Computed values

| Formula | Case | Functional | Deformation energy, E_def, of the 2D sheet [eV] |
|---|---|---|---|
| one molybdenum atom on an unsupported 1H-NbS2 monolayer with a pair of sulfur vacancies stacked directly above one another in the two faces | at the transition state for passing through | rev-vdW-DF2 | 2.87 |
| isolated Co atom on a suspended pristine 1T-HfS2 monolayer | at the transition state for passing through | r²SCAN+rVV10 | 2.28 |
| one calcium atom on an unsupported 1H-TaS2 monolayer with a pair of sulfur vacancies stacked directly above one another in the two faces | at the transition state for passing through | rev-vdW-DF2 | 3.18 |
| one Au atom on a free-standing 1H-MoSe2 sheet with an O impurity on one Se site of the upper surface | at the transition state for passing through | r²SCAN+rVV10 | 5.96 |
| free-standing defect-free H-phase WSe2 monolayer with one Pd adatom, at 6% biaxial tensile strain | at the transition state for passing through | r²SCAN+rVV10 | 4.07 |
| one zirconium atom on a suspended hexagonal BN single layer with one nitrogen monovacancy | at the transition state for passing through | r²SCAN+rVV10 | 7.74 |
| isolated W atom on a suspended pristine 1T-TiS2 monolayer | at the transition state for passing through | r²SCAN+rVV10 | 5.19 |
| Pd adatom on free-standing 1H-MoS2 monolayer with a Mo monovacancy | at the transition state for passing through | r²SCAN+rVV10 | 0.18 |